| Crystal | Space group | Functional | Average volume per atom [Å³ per atom] |
|---|---|---|---|
| MgScPt4Si2 | #38 | PET-OMAD-S (machine-learned potential) | 15.5 |